First-principles data

formula; space group; case; theory; remark; result
orthorhombic CrFCl2; Immm; substitutional bromine impurity at the chlorine site (BrCl), substitution level 1/16; GW (G0W0 from r²SCAN); -; "calculated largest energy gap near the Fermi level 4.231 eV; calculated HOMO-LUMO energy gap ΔE_HL 4.231 eV"
rhombohedral NbMo6; R-3; neutral oxygen at an interstitial site (O_{i}), 35-atom host supercell; HSE06; -; electronic density of states near the Fermi level (within about 0.4 eV) 0.456 states/eV per atom
BaAl2Ti2O8; P-3; -; PBEsol; -; lowest zone-centre optic mode frequency (negative when imaginary) 81.76 cm⁻¹
trigonal SbSe2; P-3m1; 2D slab, 3L; r²SCAN+rVV10; -; electronic density of states near the Fermi level (within about 0.2 eV) 0.549 states/eV per atom
orthorhombic W2B2C; Imm2; -; r2SCAN; -; avg. NN distance (C) 1.664 Å
orthorhombic MgB4; Pnma; substitutional lutetium impurity at the magnesium site (LuMg), substitution level 1/8; optB86b-vdW; doubtful: it includes the strain energy of another functional's geometry; ΔE_sub -0.7 eV
L21 ScCu2Ga; -; (110) slab, film 8.6 angstroms in thickness; WC; -; vacuum work function 3.5 eV
tetragonal BaBiS2F; P4/nmm; (101) slab, film 11.8 angstroms in thickness; vdW-DF3-opt1; doubtful: it includes the strain energy of another functional's geometry; surface energy σ 0.7 J/m2